Computed values

C on P's site in zinc-blende InP (F-43m) was studied in r²SCAN+rVV10 with HSE06 band edges (remark: this method missed its lab check), where its highest stable charge equals 0.00 e and its lowest stable charge equals -1 e.

Within RPBE//rev-vdW-DF2, the reaction COOH* → CO2* + H* on Si-terminated C54-TiSi2(111) (remark: not checked against measurements) is found to have a reaction energy (each species adsorbed separately) of -0.62 eV.

An O atom (neighbours Zn at 1.86 Å (which has 3 O), In at 2.04 Å (5 O), In at 2.10 Å (5 O); 3.3 Å from the defect) at an O vacancy (charge +2; the missing O was bonded to 2 In and 1 Ga; nearest metals In at 2.3 Å, Ga at 2.9 Å, In at 3.0 Å, Ga at 3.7 Å and Ga at 3.8 Å) in amorphous-phase InGaZnO4 was studied in r²SCAN ΔSCF (remark: not checked against measurements; a learned potential made the glass; without the cell's charged background, about 0.2 eV higher per unit of positive charge), where its core-level O 1s binding-energy shift (relative to its element's mean in the defect-free film) equals -0.14 eV.

cyclo[C(CC)CHCHCHCHCH]* + O* → cyclo[C(CC)CCHCHCHCH]* + OH* on Mo(111) was studied in RPBE//rev-vdW-DF2, where its activation barrier from the separately adsorbed reactants equals 0.97 eV.

AlHI(a) → AlH(a) + I(a) on CoAl(110)-Al/Co was studied in rev-vdW-DF2, where its Al-I distance in the transition state (breaking bond) equals 2.73 Å, its magnitude of the transition state's imaginary frequency (rigid slab) equals 41 cm-1, its net Bader charge on the adsorbate in the transition state equals 0.33 e and its zero-point correction to the forward barrier equals -0.01 eV.

A C atom (in C2H5Zn; bonded to 2 H, C and Zn) of reacted ZnEt2 (split into C2H5Zn (on W) and C2H5 (on W)) on pristine W(110) (coverage 0.88 per nm²) was studied in r²SCAN on r²SCAN+rVV10 geometries (remark: other products may be lower), where its Bader charge of C (ground state) equals -0.30 e, its Bader charge of C (with the core hole, counting its charge) equals -1.13 e and its adsorbate's gain of Bader electrons with the core hole (which overstates the charge transfer) equals 0.68.

the gas-phase ion-pair formation e⁻ + RuCpCl(CO) → RuCl(CO)⁻ + Cp⁺ + e⁻ was studied in r²SCAN-D4//ωB97X-D3(BJ) (remark: not checked against measurements), where its thermochemical threshold energy at 0 K equals 9.63 eV.

The reaction WF6 → WF5* + F* at a full inhibitor layer of bis(dimethylamino)dimethylsilane (bound by SiMe2(NMe2)2 + H* → SiC4H12N* + C2H7N; 1.8 per nm²) on amorphous Al2O3 with 7.2×10¹⁴ OH/cm² (1.11 nm² cell) was studied in optB88-vdW//r²SCAN+rVV10 (remark: not checked against measurements; from a constrained structure, not a true saddle; one patch of a glass that a learned potential made; other bonds change too; the slab has a lower form; the top may be a constrained point on the way into the layer), where its transition-state energy (relative to the separated reactants) equals -0.26 eV and its shift of the transition-state energy by the inhibitor (inhibited less uninhibited surface, each at its best site) equals 1.04 eV.

The reaction GaCH3(g) → GaCH3* (adsorption of a growth species) on 2×2-reconstructed GaN(0001) surface with N adatoms and H coverage (1.05 nm² cell) was studied in HSE06-D3(BJ)//r²SCAN+rVV10 (remark: not checked against measurements; a bond of the slab itself opens), where its adsorption energy (negative if bound) equals -2.58 eV.

Within r²SCAN+rVV10//rev-vdW-DF2, SiH on Ru(10-11) (0.93 nm² cell) is found to have a mean formation energy per adsorbate (15.1 per nm², against SiH4(g) and H2(g)) of -1.69 eV.

Within HISS + transition-state theory with a kT/h prefactor, missing O atom near the interface of amorphous SiO2 with amorphous InGaZnO4 (3.1 Å into the amorphous InGaZnO4 from interface 2, total charge +1, reaction: H in the O vacancy → the vacancy + H on a nearby anion) (remark: one path at one site in one model; not checked against measurements) is found to have a log10 of the zero-point-corrected forward rate per second (at 125 °C) of -1.5 and a log10 of the zero-point-corrected forward rate per second (at 400 °C) of 4.6.

ScCl3* → ScCl2* + Cl* on H-precovered Al/Sc-terminated Al3Sc(111) (10.3 H/nm²) (1.16 nm² cell) was studied in harmonic transition-state theory on optB88-vdW//rev-vdW-DF2 (remark: the same calculation in rev-vdW-DF2 missed its lab check on clean surfaces' barriers; the barrier may be far too high, as the path may not begin at the reactant's lowest pose; the layer rearranges into a higher form than its reference, and a lower one may exist; may be too fast, as any rise to the separated fragments isn't counted), where its log10 of the forward rate constant in s⁻¹ (200 °C) equals 4.1, its log10 of the forward rate constant in s⁻¹ (300 °C) equals 5.6, its log10 of the forward rate constant in s⁻¹ (400 °C) equals 6.7 and its log10 of the reaction probability per collision from the gas (300 °C, if the layer doesn't block it) equals 0.0.